Calculated properties

We ran r2SCAN on Y3Ag2Al3 [Cmcm, orthorhombic] and found that its reflectance at 450 nm is 39 %, its reflectance at 550 nm is 52 %, its reflectance at 633 nm is 55 % and its reflectance at 650 nm is 55 %.
We ran r2SCAN on Ca2Rh5AlSi2 [P4/mbm, tetragonal] and found that its reflectance at 450 nm is 42 %, its reflectance at 550 nm is 51 %, its reflectance at 633 nm is 54 % and its reflectance at 650 nm is 53 %.